First-principles data

crystal; space group; case; theory; remark; result
zirconium boride; P6/mmm; Ta diffusing by the vacancy mechanism, on the Zr sublattice, in a pair with one Zr vacancy; PBEsol on r2SCAN geometries; "the same calculation in r2SCAN missed its lab check; may not be converged with the cell's size"; activation energy of diffusion at a fixed vacancy concentration 6.75 eV
Langmuir–Hinshelwood reaction between Al(CH3CH(CH2)CH3)3* and RuCl2(CO)3* yielding Al(CH3CH(CH2)CH3)3Cl* and RuCl(CO)3* on the Al/Ru-terminated RuAl(110) slab; -; -; optB88-vdW//rev-vdW-DF2; "the same calculation in rev-vdW-DF2 missed its lab check; close to its periodic image, so may depend on the cell's size; a much lower path may exist; only an estimate, as no saddle converged"; activation barrier from the separately adsorbed reactants 3.02 eV
O interstitial (O_i) near the interface, m-HfO2(001) on a-SiO2; -; 5.1 Å into the monoclinic HfO2 from interface 2, bonded to 3 Hf + 1 O at charge +2, bonded to 3 Hf at charge -2; HSE06; "one site in one model; the defect moves or rebonds away from this site"; "net spin moment (charge state 0) 0.00 μB; length of the O atom's shortest bond, to Hf (charge state 0) 2.041 Å; intrinsic atomic orbital (IAO) charge of the O atom (charge state 0) -0.76 e"
α-quartz SiO2(10-10) with 7.6 vicinal silanols per nm²; -; "etch step (*O)2SiF2 + HF(g) + NH3(g) → (*O)SiF3 + *OH + NH3(g) (HF breaking the Si-O back bond, with NH3 as the proton's relay; once the site has reacted with 1 HF), computational cell spanning 1.31 nm² in the surface plane"; HSE06-D3(BJ)//r2SCAN+rVV10 with a CCSD(T) cluster correction; "not checked against measurements; a better way to the gas may need less"; desorption energy of the gaseous product 0.49 eV
gaseous AlCl2(NC4H8); -; name: dichloro(pyrrolidino)aluminium; G0W0@ωB97X-D3(BJ)//ωB97X-D3(BJ); not checked against measurements; "binding energy of occupied level 2 (counted from the highest, with levels of like energy grouped) 11.8 eV; binding energy of occupied level 3 (counted from the highest, with levels of like energy grouped) 12.0 eV; binding energy of occupied level 4 (counted from the highest, with levels of like energy grouped) 12.1 eV; binding energy of occupied level 5 (counted from the highest, with levels of like energy grouped) 12.1 eV; binding energy of occupied level 6 (counted from the highest, with levels of like energy grouped) 12.3 eV; binding energy of occupied level 7 (counted from the highest, with levels of like energy grouped) 12.5 eV"
initially bare InP(110), after adsorbing 2.7 Br per nm²; -; reaction 1/2 Br2(g) → Br(surface), 1.47 nm² cell; r2SCAN+rVV10; "this method missed its lab check on metals; a rebuilt layer, which a real surface needn't reach"; "mean reaction energy (from zero up to this coverage) -1.82 eV; mean reaction energy (from 1.4 per nm² up to this coverage) -2.16 eV"
non-crystalline Ga-Zn oxide of metal composition Ga:Zn = 5:1; -; "H atom (of a hydroxyl; nearest O at 0.982 and 1.83 Å; its O has Ga at 1.85 Å (which has 4 O), Zn at 2.12 Å (4 O)) at interstitial H (charge +1; as a hydroxyl; nearest metals Ga at 2.3 Å, Zn at 2.4 Å, Zn at 2.8 Å, Ga at 3.0 Å and Ga at 3.3 Å)"; LAK on r2SCAN geometries; "such values missed their lab check, which had only other elements; a learned potential made the glass"; "quadrupole coupling C_Q of ²H 0.238 MHz; field-gradient asymmetry η 0.12"
4H-SiC(0001), with one OH on each top Si atom; -; ordered monolayer of the aminosilane C16H21NSi (O-H* + R-SiMe2(NMe2) → O-SiMe2R* + HNMe2, R = biphenyl-4-yl), 2.44 molecules per nm², 1 per cell; r2SCAN+rVV10 on rev-vdW-DF2 geometries; "this kind of calculation missed its lab check; on the hexagonally stacked one of this polytype's two terraces; such changes were mostly too negative; the uncoated slab has two close forms, which differ in work function"; change in work function on coating (the step in the vacuum level, with no band bending) -0.05 eV
amorphous In-Ga-Zn oxide (In:Ga:Zn = 1:3:2); -; "O atom (bonded to 2 Ga and 1 Zn; 2.76 Å from the defect) (the higher in coupling of 2 such) at an O vacancy (charge 0; the missing O was bonded to 1 In and 2 Ga; nearest metals Ga at 1.6 Å, Ga at 1.8 Å, In at 2.5 Å, Ga at 3.0 Å and Zn at 3.2 Å)"; LAK on r2SCAN geometries; "such values missed their lab check; a learned potential made the glass"; quadrupole coupling C_Q of ¹⁷O 5.09 MHz
intermediate in the aqueous oxidation of the Si-Ge bond of SiH(GeH3)2-GeH3 (a cluster model of SiGe) by H2O2 with NH3; -; "3 further explicit waters, etchant at 1 mol/L, its parts already together, multistep oxidation; at this point: adduct"; ωB97M-V/SMD//B3LYP-D4; -; "Si-Ge Wiberg bond order (bond to the leaving group) 0.92; intrinsic atomic orbital charge on the central Si 0.46 e; intrinsic atomic orbital charge on the leaving Ge 0.17 e; Si-O Wiberg bond order (new bond) 0.36"
glassy GeSe2; -; one Ne atom, at rest in the lowest-energy site of one cell, centered 3.64 Å from the nearest atom of the pristine glass, shortest contact Ne–Se 3.65 Å; r2SCAN+rVV10; a learned potential made the glass; "harmonic wavenumber of the guest with the glass held still (highest mode) 50 cm-1; harmonic wavenumber of the guest with the glass held still (2nd highest mode) 40 cm-1"
Cl added to a Si dangling bond backed by two C and one N, near the interface between nitrided SiO2 and the (11-20) face of 4H-SiC; -; site 0.7 Å into 4H-SiC from slab interface 1; r2SCAN; "one site in one model; the site was built around H, so may be tight; a lower structure may be missing; includes a wider rearrangement of the stack; not checked against measurements"; "passivation reaction energy (negative if exothermic) exchanging atoms with Cl2 molecules (Fermi level at mid-gap of 4H-SiC) -3.37 eV; passivation reaction energy (negative if exothermic) from HCl, releasing 1/2 H2 (Fermi level at mid-gap of 4H-SiC) -2.40 eV"
ferroelectric orthorhombic HfO2 (space group Pca21) with 6.25% of the anion sites occupied by S; -; homogeneous switching via polar/spacer layer exchange, stress-free Hf32O60S4 cell; LDA; not checked against measurements; "energy of the reversed state relative to the start, with the dopants left in place 82.0 meV per formula unit; spontaneous polarization (half the charge switched along c) 56.6 μC/cm²"
silicon interstitial close to the SiO2/Si3N4 interface; -; 2.4 Å from interface 1 inside amorphous Si3N4, coordinated by 2 N + 1 O + 1 Si in the +2 charge state and by 2 N + 1 Si in the -2 state; HSE06; "one site in one model; this method missed its lab check"; isotropic Si-29 hyperfine coupling of the atom with the most spin (charge state +1) -1009.5 MHz
monoclinic (P21/c) ZrO2 with Eu on 12.5% of the cation sites and compensating vacancies on 3.12% of the O sites; -; stress-free, one quasi-random Zr28Eu4O62 cell; r2SCAN+rVV10; not checked against measurements; "Hill bulk modulus 176 GPa; Hill shear modulus 83 GPa"
α-quartz GeO2; P3121; Al on Ge's site next to interstitial H, charge +1, spin 1/2, about C1 symmetry, nucleus: O with 1 Al at 1.82 Å and 1 Ge at 1.83 Å, with the most spin; HSE06; HSE06, which gave the structure, may spread the hole too far; "principal ¹⁷O hyperfine value (smallest in size) 69.7 MHz; principal ¹⁷O hyperfine value (middle in size) 71.5 MHz; principal ¹⁷O hyperfine value (largest in size) -289 MHz; core-polarization part of the isotropic ¹⁷O hyperfine coupling 101 MHz"
adlayer of cod on Al/Cu-terminated θ-CuAl2(101); -; 1.88 nm² cell, cod: 1,5-cyclooctadiene; rev-vdW-DF2; "not checked against measurements; lies above a mixture of thinner and denser layers in rev-vdW-DF2"; "mean adsorption energy per adsorbate (negative if bound) (1.1 per nm²) -0.64 eV; mean adsorption energy per adsorbate (negative if bound) (2.7 per nm²) -0.63 eV"
C substituting for O, with H added, near the a-HfO2/a-InGaZnO4 interface; -; distance from interface 1 into the amorphous InGaZnO4: 6.7 Å; HSE06; "one site in one model; includes a wider rearrangement of the stack; the passivant doesn't stay bonded at the defect; not checked against measurements"; binding energy (positive if bound) relative to a free H atom (charge +2 before and after) 2.52 eV
clean, dimerized Si0.5Ge0.5(100) with p(2x2) dimer buckling; -; "F atom (bonded to Si of the surface; one of 2 alike) of reacted SF6 (split into F3S (on Ge), F (on Ge) and 2 × F (on Si)), surface coverage 0.82 nm⁻²"; HSE06 ΔSCF on r2SCAN+rVV10 geometries; "not checked against measurements; one random arrangement of the alloy; other products may be lower"; core-level F 1s binding-energy shift (relative to F bonded to S in gaseous SF6) -4.72 eV
Ir(111)-(2×2)-O (θ = 1/4, fcc sites); -; "surface Ir atom (bonded to O and 9 Ir, and to Ga of the adsorbate; 1.2 Å below the adsorbate-free surface's top heavy atom; one of 2 alike) beside reacted GaCl3 (split into Cl2Ga (on Ir) and Cl (on Ir)), surface coverage 0.98 nm⁻²"; PBEsol ΔSCF on r2SCAN+rVV10 geometries; "its lab check passed, but had no case like this; other products may be lower"; "core-level Ir 4f7/2 binding energy (from the Fermi level, calibrated to one measured line) 60.66 eV; core-level Ir 4f7/2 binding-energy shift (relative to the substrate's own line) -0.15 eV"
2H-aluminium nitride; -; complex formed by Ti on the Al site and Li on the Al site, charge -2, spin 1/2, about Cs symmetry, nucleus: Al with 4 N at 1.83 to 1.90 Å, 2.95 Å from the atom with the most spin, mean of 2 alike; r2SCAN on HSE06 geometries; -; "quadrupole coupling eQVzz/h of ²⁷Al -5.91 MHz; net spin on the atom (in its Voronoi cell) 0.006 electrons"
ordered Hf0.5Zr0.5O2; Pc; Rh on the Hf site, polar orthorhombic phase, Hf and Zr in alternate (001) planes, charge -2, spin 1/2, about C1 symmetry, nucleus: O with 2 Zr at 2.05 to 2.17 Å and 1 Hf at 2.09 Å, 2.64 Å from the atom with the most spin; HSE06; -; "isotropic ¹⁷O hyperfine coupling a -21.3 MHz; axial ¹⁷O hyperfine coupling b (A∥ = a + 2b) -4.27 MHz; net spin on the atom (in its Voronoi cell) 0.031 electrons; net s spin on the atom (in its PAW sphere) 0.002 electrons; net p spin on the atom (in its PAW sphere) 0.019 electrons"
H-covered InN(0001) surface with (2×2) periodicity and N adatoms; -; "reaction Al(CH3)3(g) + H* → Al(CH3)2* + CH4(g) (exchange with a surface group; the molecule's C atom bonds to the surface group's H atom, and the rest of the molecule stays on the surface) at a surface N adatom, cell cross-section 1.30 nm² parallel to the surface"; r2SCAN+rVV10; not checked against measurements; "activation barrier (from an intermediate) 1.76 eV; transition-state energy (relative to the separated reactants) -0.85 eV; reverse barrier (from an intermediate) 1.13 eV"
Ag; Fm-3m; Al on Ag's site at the 1/2⟨110⟩ edge dislocation, Burgers vector 1/2⟨110⟩, line along ⟨112⟩, glide plane (111), one defect per 9.9 Å of line; RPBE on PBEsol geometries; the same calculation in r2SCAN missed its lab check; binding energy to the dislocation (positive if they attract) 0.14 eV